Calculated properties

| Crystal | Space group | Theory | Remark | Atomic volume [Å³/atom] |
|---|---|---|---|---|
| PrAuAl3 | I4mm | PET-OMat-S (machine-learned potential) | - | 21 |
| ReFe2Al | F-43m | SCAN | doubtful | 12 |